BaSbO₂At [Cmcm, No. 63]
functional: r2SCAN+rVV10
E(VB) − E(VB−1): 0.47 eV

ordered KSbTe₀.₅S₁.₅ [P1, No. 1]
functional: r2SCAN+rVV10
E(VB) − E(VB−1): 0.38 eV

C₉H₉Br₂CuN₂ [C2/m, No. 12]
functional: r2SCAN+rVV10
E(VB) − E(VB−1): 0.00 eV

LiAgIn₂S₄ [I4̄2m, No. 121]
functional: r²SCAN
E(VB) − E(VB−1): 0.00 eV

P₄O₆S [P2₁/c, No. 14]
functional: r2SCAN+rVV10
E(VB) − E(VB−1): 0.00 eV

LuBi₃O₆ [R3̄, No. 148]
functional: r²SCAN
E(VB) − E(VB−1): 0.00 eV

LiLa₅Si₄ON₁₀ [P1, No. 1]
functional: r²SCAN
E(VB) − E(VB−1): 0.03 eV

Zr6CI14 [Cmce]
functional: r2SCAN+rVV10
E(VB) − E(VB−1): 0.04 eV

RbK2Tl3Cl6 [C2/m]
functional: r2SCAN+rVV10
E(VB) − E(VB−1): 0.06 eV

Cs₂RbYBr₆ [P2₁/c, No. 14]
functional: r2SCAN+rVV10
E(VB) − E(VB−1): 0.00 eV

β-zirconium molybdate
functional: r²SCAN
E(VB) − E(VB−1): 0.00 eV

Cs₂SnS₃ [C2/m, No. 12]
functional: r2SCAN+rVV10
E(VB) − E(VB−1): 0.00 eV